DFT results

A (0001) slab of TiP-type ZrAs (terminated by a half-occupied layer of As, with Zr beneath) was studied in r²SCAN, where its electron work function equals 5.03 eV.
Within r²SCAN, the (001) surface of ScMgGa2 [P4/mmm] (ending in ScMg over 2 Ga) is found to have an electron work function of 4.14 eV.
Within r²SCAN, a (100) slab of Mg2AgSn [P4/mmm] (AgSn-terminated, with 2 Mg beneath) is found to have an electron work function of 4.11 eV.
Within r²SCAN, a (111) slab of FeRh2S4 [Fd-3m] (Rh-terminated, with Fe beneath) is found to have an electron work function of 3.85 eV.
Within r²SCAN+rVV10, a (100) slab of SrPd2Bi2 [P2_1/m] (Bi-terminated, with SrPdBi beneath) is found to have an electron work function of 3.97 eV.
The (110) surface of Sr2AgCuO4 [P4/mmm] (ending in AgCuO2 over O) was studied in r²SCAN, where its electron work function equals 5.72 eV.
Within r²SCAN, the (100) surface of B11 ZrAg [P4/nmm] (ending in ZrAg over ZrAg) is found to have an electron work function of 3.42 eV.
A (100) slab of CuBSe2 [C2/m] (B-terminated, with 2 Se beneath) was studied in r²SCAN, where its electron work function equals 5.12 eV.
Within r²SCAN, the (101) surface of EuCo2As2 [I4/mmm] (ending in As over Co) is found to have an electron work function of 4.59 eV.
A (110) slab of CeSi2P6 [Cmc2_1] (terminated by 2 P, with SiP2 beneath) was studied in r²SCAN, where its electron work function equals 4.86 eV.
Within r²SCAN, a (110) slab of YPd3S4 [Pm-3n] (Pd-terminated, with YS2 beneath) is found to have an electron work function of 4.12 eV.
Within r²SCAN, a (103) slab of Ba3Bi2O7 [I4/mmm] (terminated by a half-occupied layer of O, with Ba beneath) is found to have an electron work function of 2.55 eV.
Within r²SCAN, a (101) slab of YSi3 [I4/mmm] (terminated by a half-occupied layer of Si, with Y beneath) is found to have an electron work function of 4.06 eV.
Within r²SCAN, a (100) slab of PrIrIn5 [P4/mmm] (terminated by a half-occupied layer of In, with PrIrIn2 beneath) is found to have an electron work function of 4.11 eV.
Within r²SCAN, the (001) surface of Nb2C [Pnma] (ending in half a plane of Nb over C, C and 4 Nb) is found to have an electron work function of 3.68 eV.
Within r²SCAN, a (100) slab of Mn5GaSe8 [F-43m] (Mn2Se2-terminated, with 2 Se beneath) is found to have an electron work function of 5.60 eV.